Computed values

compound	symmetry	method	remark	K$_{0}$ [GPa]
monoclinic V$_{2}$CdMnO$_{7}$	C2	PET-OMat-S (machine-learned potential)	not the ground state	83